First-principles data

We ran r2SCAN+rVV10 on RhTeI (space group C2/m) and found that its Rh 4d orbital occupancy per atom is 8.3, its band center ε_4d − E_VBM of occupied Rh states is -2.40 eV, its Te 5s orbital occupancy per atom is 1.8, its band center ε_5s − E_VBM of occupied Te states is -11.43 eV, its Te 5p orbital occupancy per atom is 4.0 and its band center ε_5p − E_VBM of occupied Te states is -3.17 eV.
When Pd4Ag7Au (space group P-1) is calculated with r2SCAN, the Pd 4d orbital occupancy per atom is 9.5, the barycentre of the filled part of the Pd 4d band referenced to the Fermi energy is -2.08 eV, the Ag 4d orbital occupancy per atom is 9.9, the barycentre of the filled part of the Ag 4d band referenced to the Fermi energy is -4.52 eV, the Au 5d orbital occupancy per atom is 9.8 and the barycentre of the filled part of the Au 5d band referenced to the Fermi energy is -4.33 eV.
We ran r2SCAN+rVV10 on Cs2SnSe3 (space group C2/m) and found that its Cs 5p orbital occupancy per atom is 6.0, its band center ε_5p − E_VBM of occupied Cs states is -7.60 eV, its Sn 5s orbital occupancy per atom is 1.2, its band center ε_5s − E_VBM of occupied Sn states is -7.47 eV, its Sn 5p orbital occupancy per atom is 2.1 and its Se 4p orbital occupancy per atom is 4.8.
We ran r2SCAN on ZnRhTeO6 (space group P-31c) and found that its Zn 3d orbital occupancy per atom is 9.9, its barycentre of the filled part of the Zn 3d band referenced to the Fermi energy is -5.00 eV, its Rh 4d orbital occupancy per atom is 7.0, its barycentre of the filled part of the Rh 4d band referenced to the Fermi energy is -3.11 eV, its Te 5s orbital occupancy per atom is 0.8 and its barycentre of the filled part of the Te 5s band referenced to the Fermi energy is -10.19 eV.
When ordered TiGe0.5Si0.5 (space group Amm2) is calculated with r2SCAN, the Ti 3d orbital occupancy per atom is 3.1, the barycentre of the filled part of the Ti 3d band referenced to the Fermi energy is -2.05 eV, the Ge 4s orbital occupancy per atom is 1.3, the barycentre of the filled part of the Ge 4s band referenced to the Fermi energy is -9.87 eV, the Ge 4p orbital occupancy per atom is 3.1 and the barycentre of the filled part of the Ge 4p band referenced to the Fermi energy is -4.11 eV.
We ran r2SCAN on GaHf6N3 (space group P21/m) and found that its Ga 4s orbital occupancy per atom is 1.1, its barycentre of the filled part of the Ga 4s band referenced to the Fermi energy is -6.86 eV, its Ga 4p orbital occupancy per atom is 2.5, its barycentre of the filled part of the Ga 4p band referenced to the Fermi energy is -2.54 eV, its Hf 5d orbital occupancy per atom is 2.7 and its barycentre of the filled part of the Hf 5d band referenced to the Fermi energy is -2.67 eV.
When C13H8AgF3N4O3S2 (space group P-1) is calculated with r2SCAN+rVV10, the Ag 4d orbital occupancy per atom is 9.8, the band center ε_4d − E_VBM of occupied Ag states is -1.99 eV, the C 2p orbital occupancy per atom is 2.5, the band center ε_2p − E_VBM of occupied C states is -5.56 eV, the O 2p orbital occupancy per atom is 4.9 and the band center ε_2p − E_VBM of occupied O states is -3.47 eV.
When C26H24N6O4 (space group P-1) is calculated with r2SCAN+rVV10, the C 2p orbital occupancy per atom is 2.7, the band center ε_2p − E_VBM of occupied C states is -4.97 eV, the H 1s orbital occupancy per atom is 0.6, the band center ε_1s − E_VBM of occupied H states is -6.35 eV, the O 2p orbital occupancy per atom is 4.7 and the band center ε_2p − E_VBM of occupied O states is -3.70 eV.
We ran r2SCAN on ScMnFeC2 (space group I-4m2) and found that its Sc 3d orbital occupancy per atom is 1.8, its barycentre of the filled part of the Sc 3d band referenced to the Fermi energy is -3.10 eV, its Mn 3d orbital occupancy per atom is 5.7, its barycentre of the filled part of the Mn 3d band referenced to the Fermi energy is -3.19 eV, its Fe 3d orbital occupancy per atom is 6.8 and its barycentre of the filled part of the Fe 3d band referenced to the Fermi energy is -2.78 eV.
When CaPd7Ge2 (space group I4/mmm) is calculated with r2SCAN, the Pd 4d orbital occupancy per atom is 9.4, the barycentre of the filled part of the Pd 4d band referenced to the Fermi energy is -2.99 eV, the Ge 4s orbital occupancy per atom is 1.4, the barycentre of the filled part of the Ge 4s band referenced to the Fermi energy is -9.55 eV, the Ge 4p orbital occupancy per atom is 2.7 and the barycentre of the filled part of the Ge 4p band referenced to the Fermi energy is -4.26 eV.
When Ba6(Te2O6)(TeO3)2Cl4 (space group C2/m) is calculated with r2SCAN, the Cl 3p orbital occupancy per atom is 5.8, the band center ε_3p − E_VBM of occupied Cl states is -1.75 eV, the O 2p orbital occupancy per atom is 5.1 and the band center ε_2p − E_VBM of occupied O states is -2.07 eV.
We ran r2SCAN+rVV10 on LaSb3S6 (space group P21/m) and found that its S 3p orbital occupancy per atom is 4.6 and its band center ε_3p − E_VBM of occupied S states is -2.57 eV.
We ran r2SCAN on Ca2LaPaN4 (space group P2/m) and found that its La 5d orbital occupancy per atom is 1.6, its band center ε_5d − E_VBM of occupied La states is -1.75 eV, its La 4f orbital occupancy per atom is 0.2, its band center ε_4f − E_VBM of occupied La states is -1.04 eV, its Pa 6d orbital occupancy per atom is 2.1 and its band center ε_6d − E_VBM of occupied Pa states is -2.12 eV.
We ran r2SCAN+rVV10 on NiMnSnSe3 (space group P21/m) and found that its Ni 3d orbital occupancy per atom is 8.8, its barycentre of the filled part of the Ni 3d band referenced to the Fermi energy is -2.01 eV, its Mn 3d orbital occupancy per atom is 5.3, its barycentre of the filled part of the Mn 3d band referenced to the Fermi energy is -3.39 eV, its Sn 5s orbital occupancy per atom is 1.7 and its barycentre of the filled part of the Sn 5s band referenced to the Fermi energy is -6.52 eV.
When MnPt5Si (space group P4/mmm) is calculated with r2SCAN, the Mn 3d orbital occupancy per atom is 5.5, the barycentre of the filled part of the Mn 3d band referenced to the Fermi energy is -2.85 eV, the Pt 5d orbital occupancy per atom is 9.0, the barycentre of the filled part of the Pt 5d band referenced to the Fermi energy is -3.38 eV, the Si 3p orbital occupancy per atom is 2.8 and the barycentre of the filled part of the Si 3p band referenced to the Fermi energy is -5.12 eV.
We ran r2SCAN on Cr3Mn (space group Immm) and found that its Cr 3d orbital occupancy per atom is 5.0, its barycentre of the filled part of the Cr 3d band referenced to the Fermi energy is -2.66 eV, its Mn 3d orbital occupancy per atom is 5.6 and its barycentre of the filled part of the Mn 3d band referenced to the Fermi energy is -3.51 eV.
When YIr2Ge2 (space group I4/mmm) is calculated with r2SCAN, the Ge 4p orbital occupancy per atom is 2.9 and the barycentre of the filled part of the Ge 4p band referenced to the Fermi energy is -4.68 eV.
We ran r2SCAN on Hf3Al7 (space group C2/m) and found that its Hf 5d orbital occupancy per atom is 3.5, its barycentre of the filled part of the Hf 5d band referenced to the Fermi energy is -2.40 eV, its Al 3p orbital occupancy per atom is 2.1 and its barycentre of the filled part of the Al 3p band referenced to the Fermi energy is -3.73 eV.
When Ba4S3 (space group R-3m) is calculated with r2SCAN+rVV10, the Ba 5p orbital occupancy per atom is 6.0, the barycentre of the filled part of the Ba 5p band referenced to the Fermi energy is -14.49 eV, the S 3p orbital occupancy per atom is 5.5 and the barycentre of the filled part of the S 3p band referenced to the Fermi energy is -3.67 eV.
When Ti5C3As2 (space group R-3m) is calculated with r2SCAN, the As 4p orbital occupancy per atom is 3.7 and the barycentre of the filled part of the As 4p band referenced to the Fermi energy is -3.56 eV.
When Ac2MnScO6 (space group P4/mmm) is calculated with r2SCAN+U, the Ac 5f orbital occupancy per atom is 0.4, the barycentre of the filled part of the Ac 5f band referenced to the Fermi energy is -4.51 eV, the O 2p orbital occupancy per atom is 4.9 and the barycentre of the filled part of the O 2p band referenced to the Fermi energy is -4.50 eV.
We ran r2SCAN on CrPt9Ga2 (space group P4/mmm) and found that its Ga 4p orbital occupancy per atom is 2.1 and its barycentre of the filled part of the Ga 4p band referenced to the Fermi energy is -5.05 eV.
When Mg2CdZn2Te5 (space group I-4m2) is calculated with r2SCAN+rVV10, the Cd 4d orbital occupancy per atom is 10, the band center ε_4d − E_VBM of occupied Cd states is -8.17 eV, the Zn 3d orbital occupancy per atom is 10, the band center ε_3d − E_VBM of occupied Zn states is -6.63 eV, the Te 5s orbital occupancy per atom is 1.9 and the band center ε_5s − E_VBM of occupied Te states is -10.69 eV.
We ran r2SCAN on Sc2Rh3In2 (space group R-3m) and found that its Sc 3d orbital occupancy per atom is 1.7, its barycentre of the filled part of the Sc 3d band referenced to the Fermi energy is -2.36 eV, its Rh 4d orbital occupancy per atom is 8.5, its barycentre of the filled part of the Rh 4d band referenced to the Fermi energy is -2.40 eV, its In 5s orbital occupancy per atom is 1.1 and its barycentre of the filled part of the In 5s band referenced to the Fermi energy is -6.04 eV.
When Sr2InGaSe5 (space group Cmc21) is calculated with r2SCAN+rVV10, the Se 4p orbital occupancy per atom is 4.9 and the band center ε_4p − E_VBM of occupied Se states is -1.76 eV.
We ran r2SCAN on Sr2Ni5Sn4 (space group C2/m) and found that its Ni 3d orbital occupancy per atom is 9.0, its barycentre of the filled part of the Ni 3d band referenced to the Fermi energy is -1.74 eV, its Sn 5s orbital occupancy per atom is 1.6, its barycentre of the filled part of the Sn 5s band referenced to the Fermi energy is -7.65 eV, its Sn 5p orbital occupancy per atom is 3.2 and its barycentre of the filled part of the Sn 5p band referenced to the Fermi energy is -2.79 eV.
When LaPt2GeSi (space group P4/nmm) is calculated with r2SCAN, the Ge 4s orbital occupancy per atom is 1.4, the barycentre of the filled part of the Ge 4s band referenced to the Fermi energy is -8.95 eV, the Ge 4p orbital occupancy per atom is 2.7, the barycentre of the filled part of the Ge 4p band referenced to the Fermi energy is -3.77 eV, the Si 3p orbital occupancy per atom is 2.8 and the barycentre of the filled part of the Si 3p band referenced to the Fermi energy is -4.00 eV.
When Fe3Ge2O8 (space group P21/c) is calculated with r2SCAN+U, the Fe 3d orbital occupancy per atom is 5.8, the band center ε_3d − E_VBM of occupied Fe states is -5.71 eV, the Ge 4s orbital occupancy per atom is 0.5, the band center ε_4s − E_VBM of occupied Ge states is -9.13 eV, the Ge 4p orbital occupancy per atom is 1.0 and the band center ε_4p − E_VBM of occupied Ge states is -5.98 eV.
When MgInSn (space group P2/m) is calculated with r2SCAN, the Sn 5p orbital occupancy per atom is 2.9 and the barycentre of the filled part of the Sn 5p band referenced to the Fermi energy is -2.90 eV.
We ran r2SCAN+rVV10 on C8H14Cl5InN6O3 (space group P-1) and found that its O 2p orbital occupancy per atom is 4.7, its band center ε_2p − E_VBM of occupied O states is -3.74 eV, its N 2p orbital occupancy per atom is 3.6, its band center ε_2p − E_VBM of occupied N states is -5.86 eV, its H 1s orbital occupancy per atom is 0.5 and its band center ε_1s − E_VBM of occupied H states is -6.98 eV.
When Zr2Sn (space group P4/nmm) is calculated with r2SCAN, the Zr 4d orbital occupancy per atom is 3.1, the barycentre of the filled part of the Zr 4d band referenced to the Fermi energy is -1.53 eV, the Sn 5s orbital occupancy per atom is 1.3, the barycentre of the filled part of the Sn 5s band referenced to the Fermi energy is -7.85 eV, the Sn 5p orbital occupancy per atom is 3.1 and the barycentre of the filled part of the Sn 5p band referenced to the Fermi energy is -2.57 eV.
When perrhenic anhydride (Re2O7) (space group P212121) is calculated with r2SCAN+rVV10, the Re 5d orbital occupancy per atom is 3.8, the band center ε_5d − E_VBM of occupied Re states is -4.41 eV, the O 2p orbital occupancy per atom is 4.6 and the band center ε_2p − E_VBM of occupied O states is -2.26 eV.